First-principles data

r²SCAN+rVV10 predicts that the etch step (*Si)(*SiF)2SiF + Cl2(g) → (*Si)(*SiF)SiClF + *SiClF (Cl2 breaking the Si-Si chain bond) on slab of Si(110) whose top-layer atoms are each capped with one F (in-plane cell area of 1.25 nm²) has a length of the new Si-Cl bond in the product (shorter of two) of 2.03 Å and a length of the new Si-Cl bond in the product (longer of two) of 2.03 Å.